Calculated properties

Formula  Space group  System  Functional  Remark  Mean electron effective mass [electron masses]  lab value
AgCuAl2S4  I-42m  -  LAK  -  0.28  -
PbMg2Se2Te  Immm  +2.25% uniaxial strain along [001], other dimensions held  GLLB-SC  -  0.37  -
SbAlO3  No. 160  -  vdW-DF3-opt2  -  0.40  -
Sn2H2Cl4  No. 14  -  PBEsol+D3(BJ)  -  1.64  -
thallium lead iodide  No. 63  (001) plane strained biaxially by +2.4%  DFT-PBEsol  -  0.35  -
InSiTe3  -  2D sheet, biaxially strained in plane by -3%  GLLB-SC  -  0.36  -
BaSr2AlO4F  No. 140  (110) plane strained biaxially by -0.8%  r²SCAN+D3(BJ)-ATM  doubtful  1.11  -
C10H8BrN3O2  No. 11  (001) plane strained biaxially by -1%  vdW-DF-cx  doubtful  8.55  -
ZnWN2  No. 194  -  DFT (LDA)  doubtful: the gap is so narrow that the bands may be inverted  0.44  -
titanium trisulfide  No. 11  -  rev-vdW-DF2  doubtful: the gap is so narrow that the bands may be inverted  0.84  -
Ba2Sr2TiGeS8  No. 6  -  DFT-PBEsol  -  1.22  -
nitrogen  No. 194  +2% equibiaxial strain in (0001), other strain components zero  rev-vdW-DF2  -  1.89  -
ordered W0.75Mo0.25O3  No. 107  under 12 GPa  DFT-r2SCAN  doubtful  0.26  -
InSeO3F  No. 2  -  DFT-r2SCAN  -  0.79  -
C6H8Al2O4  No. 2  -1% uniaxial deformation along [001]  rVV10  -  0.83  -
Ge2H6O2Se  Cmcm  -  PBEsol+D3(BJ)  -  0.93  -
ScHI2  No. 160  +1.5% [1-100]/[0001] shear strain  M11-L  doubtful: the result may have an error that comes from the set-up or the analysis  1.42  -
TiPt2S3Se3  No. 146  -  DFT-HSE06  -  1.85  -
KCdGeO3F  No. 187  at the lattice parameters of KSrGeO3F  DFT-r2SCAN  -  0.32  -
MgSn2Cl6  No. 12  -  rVV10  -  0.61  -
scheelite LuNbO4  I41/a  +2.4% biaxial strain in the (001) plane, other dimensions held  DFT-PBEsol  -  2.01  -
Sn3Zr2SSe9  P3m1  -  rev-vdW-DF2  doubtful: the gap is so narrow that the bands may be inverted  0.42  -
AgC4P3  No. 46  -  AK13  doubtful: the gap is so narrow that the bands may be inverted  0.28  -
zinc blende gallium(III) nitride  No. 216  +1.6% uniaxial deformation along [110]  GLLB-SC  -  0.18  unstrained GaN (zincblende, F-43m): electron mass 0.15 m_e (band edge)